Ga5Al7O16 [R3m] | DFT (r2SCAN) | calculated smallest valence-to-conduction band separation at the same k-point 2.90 eV
CuCdPtTiO6 [P2221], temperature: 300 | r²SCAN+rVV10 | four-phonon scattering rate of heat-carrying phonons normalized to their total rate at 300 K (Boltzmann equation, r2SCAN functional) 12.1 % | r2SCAN BTE mean free path Λ_50 at 50% thermal conductivity accumulation at 300 K 24.9 nm
Ba2 Hf1 O6 Zr1 [Fm-3m, no. 225] | DFT (PBEsol) | G-modulus 102 GPa | E-modulus 254 GPa
Ag2 Cu4 Se7 Ta2 Te1 [Pm, no. 6] | hybrid DFT (HSE06) | calculated smallest valence-to-conduction band separation at the same k-point 2.18 eV
As3 Hg4 P5 [P1, no. 1] | hybrid DFT (HSE06) | calculated electronic band gap 1.38 eV
Na1 S4 Sc3 [P6_3mc, no. 186] | r²SCAN+rVV10 | bulk modulus 76 GPa
Y2HfO5 [Cmcm], (110) surface | DFT (r2SCAN) | ionisation energy 5.84 eV
P2O5 [Fdd2] | DFT (r2SCAN) | density 2.66 g/cm3 | energy relative to competing phases 7 meV per atom | cohesive energy 5.11 eV per atom; vs experimental value: density 2900 kg/m³ (three-dimensional framework form); P4O10 (phase not stated): cohesive energy 6734.3 kJ/mol (enthalpy of atomisation at 298.15 K)